monoclinic Fe4NiPd3B8 (space group Cm, no. 8)
functional: PBE
remark: doubtful
electronic DOS in a window of about ±0.4 eV centered on the Fermi energy: 0.388 states/eV per atom

rhombohedral Mn2NH (space group R-3m, no. 166), neutral hydrogen vacancy defect, 28-site supercell
functional: PBEsol
electronic DOS in a window of about ±0.4 eV centered on the Fermi energy: 0.599 states/eV per atom
spin polarization near the Fermi level: -5.49 %
total spin magnetic moment of the cell: 25.76 μ_B
largest on-site spin moment: 1.912 μ_B

tetragonal AuAg9InSn (space group P4mm, no. 99), neutral gold on the silver site (next to 8 Ag, 2 Au and 2 Sn), 24-site supercell
functional: r2SCAN
electronic DOS in a window of about ±0.4 eV centered on the Fermi energy: 0.280 states/eV per atom

Ti2AlN (space group P63/mmc), neutral N-on-Al antisite, 32-atom cell
functional: PBEsol
electronic DOS in a window of about ±0.4 eV centered on the Fermi energy: 0.499 states/eV per atom

trigonal Zr6CO (space group P312, no. 149)
functional: PBE
electronic DOS in a window of about ±0.4 eV centered on the Fermi energy: 0.785 states/eV per atom

trigonal Si2CGe (space group P3m1, no. 156), phosphorus at the germanium position, 1 of 9 replaced
functional: PBE
electronic DOS in a window of about ±0.4 eV centered on the Fermi energy: 0.234 states/eV per atom

trigonal TiWCN (space group P3m1, no. 156), zirconium at the titanium position, doped with 25% zirconium
functional: PBEsol
electronic DOS in a window of about ±0.4 eV centered on the Fermi energy: 0.392 states/eV per atom
spin polarization near the Fermi level: -4.54 %
total spin magnetic moment of the cell: 2.542 μ_B
largest on-site spin moment: 0.401 μ_B

rhombohedral Ti7C3N4 (space group R3m, no. 160)
functional: r²SCAN+rVV10
electronic DOS in a window of about ±0.4 eV centered on the Fermi energy: 0.307 states/eV per atom

hexagonal YSi2 (space group P6/mmm, no. 191)
functional: PBE
electronic DOS in a window of about ±0.4 eV centered on the Fermi energy: 0.516 states/eV per atom

tetragonal CaRuO3 (space group I4/mcm, no. 140)
functional: LDA
electronic DOS in a window of about ±0.4 eV centered on the Fermi energy: 0.702 states/eV per atom
spin polarization near the Fermi level: -7.17 %
largest on-site spin moment: 0.189 μ_B

trigonal SrZn2PSb (space group P3m1, no. 156)
functional: revPBE
electronic DOS in a window of about ±0.4 eV centered on the Fermi energy: 0.058 states/eV per atom

trigonal Nb2WCN2 (space group P3m1, no. 156), chlorine at the carbon position, 1 of 4 replaced
functional: PBEsol
electronic DOS in a window of about ±0.4 eV centered on the Fermi energy: 0.231 states/eV per atom

hexagonal NbWTe4 (space group P-6m2, no. 187), neutral tungsten on the tellurium site (next to 3 Nb), 24-site supercell
functional: rev-vdW-DF2
electronic DOS in a window of about ±0.4 eV centered on the Fermi energy: 0.275 states/eV per atom

rhombohedral ZrTa4C5 (space group R-3m, no. 166)
functional: rev-vdW-DF2
electronic DOS in a window of about ±0.4 eV centered on the Fermi energy: 0.274 states/eV per atom

trigonal TiMo3Se3Te5 (space group P3m1, no. 156), bromine at the selenium position (site 3 of 3), 1 of 9 replaced
functional: LDA
electronic DOS in a window of about ±0.4 eV centered on the Fermi energy: 0.342 states/eV per atom

hexagonal HfZr3Nb4N8 (space group P-6m2, no. 187)
functional: LDA
electronic DOS in a window of about ±0.4 eV centered on the Fermi energy: 0.379 states/eV per atom

trigonal TiPd2Te4Se2 (space group P3m1, no. 156), phosphorus at the tellurium position (site 1 of 4), 1 of 16 replaced
functional: PBE+D3(BJ)
electronic DOS in a window of about ±0.4 eV centered on the Fermi energy: 0.464 states/eV per atom

rock-salt TiN, oxygen at the nitrogen position, doped with 6.25% oxygen
functional: PBE
electronic DOS in a window of about ±0.4 eV centered on the Fermi energy: 0.421 states/eV per atom

trigonal WN (space group P3m1, no. 156), neutral tungsten vacancy defect, 36-site supercell
functional: PBEsol
electronic DOS in a window of about ±0.4 eV centered on the Fermi energy: 0.578 states/eV per atom

hexagonal CoPdSi (space group P-62m, no. 189), arsenic at the silicon position (next to 6 Co and 3 Pd), 1 of 9 replaced
functional: r2SCAN
electronic DOS in a window of about ±0.4 eV centered on the Fermi energy: 0.550 states/eV per atom
spin polarization near the Fermi level: -61.04 %
largest on-site spin moment: 1.215 μ_B

cubic Co2FeSi (space group Fm-3m, no. 225), germanium at the silicon position, doped with 25% germanium
functional: LDA (VWN)
remark: doubtful
electronic DOS in a window of about ±0.4 eV centered on the Fermi energy: 0.871 states/eV per atom
spin polarization near the Fermi level: -51.55 %

tetragonal IrCoAl2 (space group P4/mmm, no. 123)
functional: r²SCAN+rVV10
electronic DOS in a window of about ±0.4 eV centered on the Fermi energy: 0.227 states/eV per atom
spin polarization near the Fermi level: 38.98 %
largest on-site spin moment: 0.616 μ_B

wilkmanite (Ni3Se4), sulfur at the selenium position (5-fold site), doped with 25% sulfur
functional: r2SCAN
electronic DOS in a window of about ±0.4 eV centered on the Fermi energy: 0.622 states/eV per atom

Fe5Co4Pt (space group P4/mmm), Ni substituting for Co (13-fold site), 12.5% Ni
functional: PBE
electronic DOS in a window of about ±0.4 eV centered on the Fermi energy: 0.761 states/eV per atom
spin polarization near the Fermi level: -57.75 %
total spin magnetic moment of the cell: 41.44 μ_B
largest on-site spin moment: 2.916 μ_B

orthorhombic TaNbN2 (space group Pmm2, no. 25), (010) biaxial strain ε = -1% (a {11-20} plane of the underlying hexagonal structure)
functional: LDA
electronic DOS in a window of about ±0.4 eV centered on the Fermi energy: 0.101 states/eV per atom

cubic Si4GeC3 (space group P-43m, no. 215), aluminum at the silicon position, 1 of 16 replaced
functional: LDA
electronic DOS in a window of about ±0.4 eV centered on the Fermi energy: 0.179 states/eV per atom

trigonal W3NbS7Se (space group P3m1, no. 156), antimony at the sulfur position (site 5 of 7), doped with 14.3% antimony
functional: LDA
electronic DOS in a window of about ±0.4 eV centered on the Fermi energy: 0.333 states/eV per atom

YAl2 (space group Fd-3m), neutral O interstitial, 48-atom cell
functional: PBE
remark: doubtful: the average over energy may be far from the value at the Fermi level itself, and can even change the other way
electronic DOS in a window of about ±0.4 eV centered on the Fermi energy: 0.478 states/eV per atom

hexagonal TaPbS2 (space group P6_3/mmc, no. 194), neutral tantalum interstitial, 32-site supercell
functional: r2SCAN
electronic DOS in a window of about ±0.4 eV centered on the Fermi energy: 0.288 states/eV per atom

TaN (space group P-6m2), Hf substituting for Ta, under -2.4% of biaxial strain in the (0001) plane, 25% Hf
functional: PBE+rVV10L
electronic DOS in a window of about ±0.4 eV centered on the Fermi energy: 0.324 states/eV per atom

PbCdTe2 (space group R-3m)
functional: PBE
remark: doubtful
electronic DOS in a window of about ±0.4 eV centered on the Fermi energy: 0.136 states/eV per atom

hexagonal LaRu3Si2 (space group P6/mmm, no. 191), antimony at the silicon position, doped with 8.33% antimony
functional: PBE
electronic DOS in a window of about ±0.4 eV centered on the Fermi energy: 0.759 states/eV per atom